At the MEAM (force field) level, CoNi2 [No. 12] shows a lowest optical phonon at the zone centre (negative if imaginary) of 143.3 cm⁻¹.
According to GGA-PBEsol, β-tin nitride has a lowest optical phonon at the zone centre (negative if imaginary) of 35.40 cm⁻¹.
At the PET-OMAD-S (machine-learned potential) level, Al3P2As [No. 31] shows a lowest optical phonon at the zone centre (negative if imaginary) of 74.73 cm⁻¹.
At the MACE-MPA-0+D3(BJ) (machine-learned potential) level, YScInN3 [No. 156] shows a lowest optical phonon at the zone centre (negative if imaginary) of 87.32 cm⁻¹.
At the PET-OMat-S (machine-learned potential) level, InGaAlN3 [No. 8] shows a lowest optical phonon at the zone centre (negative if imaginary) of 138.8 cm⁻¹.
According to MACE-MPA-0 (machine-learned potential), In2CS [No. 160] has a lowest optical phonon at the zone centre (negative if imaginary) of 49.56 cm⁻¹.
According to MACE-MPA-0 (machine-learned potential), Ce2Cu3Zn [No. 8] has a lowest optical phonon at the zone centre (negative if imaginary) of 51.88 cm⁻¹.
At the PET-MAD-S 1.6 (machine-learned potential) level, K5Cl3Br2 [No. 12] shows a lowest optical phonon at the zone centre (negative if imaginary) of 56.59 cm⁻¹.
At the SevenNet-0 (machine-learned potential) level, SnSi4C3Ge2 [R3m] shows a lowest optical phonon at the zone centre (negative if imaginary) of 49.79 cm⁻¹.
According to Stillinger-Weber (force field), Cd3HgZnTe5 [No. 160] has a lowest optical phonon at the zone centre (negative if imaginary) of 25.94 cm⁻¹.
According to GGA-PBEsol, molybdenum diboride [No. 194] has a lowest optical phonon at the zone centre (negative if imaginary) of 203.2 cm⁻¹.
According to GGA-PBEsol, Bi2Sb2SeTe5 [No. 8] has a lowest optical phonon at the zone centre (negative if imaginary) of 34.31 cm⁻¹.
According to GGA-PBEsol, TiCrC2 [No. 166] has a lowest optical phonon at the zone centre (negative if imaginary) of 178.9 cm⁻¹.
According to GGA-PBEsol, Ni2GeSi [No. 26] has a lowest optical phonon at the zone centre (negative if imaginary) of 127.3 cm⁻¹.
According to GGA-PBEsol, Na5Cl3Br2 [No. 12] has a lowest optical phonon at the zone centre (negative if imaginary) of 69.78 cm⁻¹ and a mean electronic relative permittivity of 2.720.
At the PET-OMat-S (machine-learned potential) level, GaAl4As3Sb2 [R3m] shows a lowest optical phonon at the zone centre (negative if imaginary) of 37.61 cm⁻¹.
According to PET-OMat-S (machine-learned potential), K5Sr2Bi3 [I4/mmm] has a lowest optical phonon at the zone centre (negative if imaginary) of 26.70 cm⁻¹.
According to PBE+D3(BJ), β-indium monoselenide has a lowest optical phonon at the zone centre (negative if imaginary) of 17.96 cm⁻¹.
At the SevenNet-0+D3(BJ) (machine-learned potential) level, HfPt2S6 [P-31m] (remark: doubtful: it relaxed to a cell whose proportions differ from the given one's by over 8%) shows a lowest optical phonon at the zone centre (negative if imaginary) of 37.12 cm⁻¹.
According to PET-MAD-S 1.6 (machine-learned potential), Mg2Cd2HgS5 [No. 160] has a lowest optical phonon at the zone centre (negative if imaginary) of 23.89 cm⁻¹.
According to GGA-PBEsol, AgCu2Al3 [No. 10] has a lowest optical phonon at the zone centre (negative if imaginary) of 85.75 cm⁻¹.
At the GGA-PBEsol level, BeFeCoSi [No. 216] shows a lowest optical phonon at the zone centre (negative if imaginary) of 287.7 cm⁻¹.
At the GGA-PBE level, PdNiGeSi [Pmn21] shows a lowest optical phonon at the zone centre (negative if imaginary) of 93.97 cm⁻¹.
According to PBE+D3(BJ), InGaSSe [R3m] has a lowest optical phonon at the zone centre (negative if imaginary) of 50.24 cm⁻¹.
According to rev-vdW-DF2, In2ClBr [Amm2] has a lowest optical phonon at the zone centre (negative if imaginary) of 20.95 cm⁻¹.
According to PET-MAD-S 1.6 (machine-learned potential), Ba2HF3 [No. 160] has a lowest optical phonon at the zone centre (negative if imaginary) of 67.97 cm⁻¹.
According to GGA-PBEsol, In3Al2As4Sb [No. 8] has a lowest optical phonon at the zone centre (negative if imaginary) of 46.57 cm⁻¹.
According to GGA-PBEsol, Nb2AsP [No. 25] has a lowest optical phonon at the zone centre (negative if imaginary) of 81.88 cm⁻¹.
According to GGA-PBEsol, Ta2NbGe6 [No. 21] has a lowest optical phonon at the zone centre (negative if imaginary) of 78.97 cm⁻¹.
At the PET-OMAD-S (machine-learned potential) level, Tl2PbSnTe4 [No. 12] shows a lowest optical phonon at the zone centre (negative if imaginary) of 36.23 cm⁻¹.
According to SevenNet-0+D3(BJ) (machine-learned potential), In3GaSe4 [Cm] has a lowest optical phonon at the zone centre (negative if imaginary) of 31.98 cm⁻¹.
According to PET-MAD-S 1.6+D3(BJ) (machine-learned potential), InGaSe2 [No. 164] has a lowest optical phonon at the zone centre (negative if imaginary) of 18.59 cm⁻¹.